Calculated properties

1. ZnMg3SeTe3 in Cm, No. 8, under biaxial strain of -1.5% in the (100) plane: DFT-PBEsol lowest optical phonon at the zone centre (negative if imaginary) 35.74 cm⁻¹